Calculated properties

Within DFT (r2SCAN), BaSrPdO4 (space group I4mm) is found to have a CIELAB lightness of 49, an a* of 22, a CIELAB b* of -5 and a chroma (C*ab) of 23. F6MgSn (space group P312) was studied in DFT (r2SCAN), where its slope of Eg versus pressure equals 51.4 meV/GPa, its calculated V(dE_g/dV) equals -2.66 eV, its calculated derivative of the smallest direct gap with respect to ln V equals -3.28 eV and its bulk modulus under hydrostatic loading equals 51.7 GPa. CoI6U (space group P-1) was studied in r2SCAN+U+rVV10, where its magnetic moment equals 0.00 Bohr magnetons per atom. Within DFT (r2SCAN), Ba2BiO5Zn (space group Cmc2_1) is found to have a n(Zn 3d) per atom summed over filled states of 9.9, a centre of gravity of the occupied Zn 3d states with respect to the Fermi energy of -5.83 eV, a n(O 2p) per atom summed over filled states of 5.2 and a centre of gravity of the occupied O 2p states with respect to the Fermi energy of -2.86 eV. Within DFT (r2SCAN), La2FePdN (space group P4/mmm) is found to have a bulk modulus of 94 GPa. Within DFT (r2SCAN), Ba2In4NiPd (space group Amm2) is found to have a CIELAB lightness of 74, an a* of 0.00, a CIELAB b* of 0.00 and a chroma (C*ab) of 0.00. Within DFT (r2SCAN), Al3Ca2Pt (space group R-3m) is found to have a Ca 3d contribution to N(EF) in states per eV per Ca atom of 0.40, a Pt 5d contribution to N(EF) in states per eV per Pt atom of 0.23 and an Al 3p contribution to N(EF) in states per eV per Al atom of 0.38. CsYGeSe3 (space group P21/m) was studied in r2SCAN+rVV10, where its mean net atomic charge of Cs from Bader analysis equals 0.80 e, its mean net atomic charge of Y from Bader analysis equals 1.95 e, its mean net atomic charge of Ge from Bader analysis equals 0.58 e and its mean net atomic charge of Se from Bader analysis equals -1.11 e. Within r2SCAN+rVV10, C12H12Br2CdN2O2 (space group P-1) is found to have a magnitude of CQ(Br) of 134 MHz and a highest zero-field quadrupole resonance frequency of the Br nuclei of 69.1 MHz. BaRhIn6 (space group P4/mmm) was studied in DFT (r2SCAN), where its ε2^inter(3 eV) equals 12 and its ε2^inter(5 eV) equals 5.1. Within r2SCAN+rVV10 shifted to the HSE06 gap, C7H5ClN2O (space group P21/c) is found to have an index of refraction along b at a wavelength of 589 nm of 1.63, an index of refraction at 589 nm approximately perpendicular to the bc-plane of 1.86 and a principal index of refraction at λ = 589 nm with vibration direction 10° from c of 2.19. Within DFT (r2SCAN), RuV3 (space group Cmcm) is found to have a bulk modulus of 240 GPa. Hf3TiV8 (space group Cm) was studied in DFT (r2SCAN), where its magnetic moment equals 0.34 Bohr magnetons per atom. Within hybrid DFT (HSE06), Rb3GdBr6 (space group C2) is found to have a calculated direct gap Eg^dir of 5.62 eV. Within DFT (r2SCAN), CuHfPdTi (space group P4mm) is found to have a shear modulus μ of 65.9 GPa, a Young's modulus of 172 GPa, a transverse contraction ratio of 0.31, a density of 10.2 g/cm3, a bulk modulus under hydrostatic loading of 148 GPa and a universal anisotropy index A^U of 0.62. Within r2SCAN shifted to the HSE06 gap, Ca3GeN3 (space group R-3) is found to have an ordinary index no at 589 nm (E ⊥ c) of 2.48 and a c-axis refractive index at 589 nm of 2.93.